Compound & Symmetry & Case & Theory & Strain energy [meV atom⁻¹] & ⟨σ$_∥$⟩ (tension positive) [GPa] \\
\hline
Y$_{10}$PN & P2/m & +3% (001) biaxial strain & PET-OMat-S (machine-learned potential) & 16.04 & 2.856 \\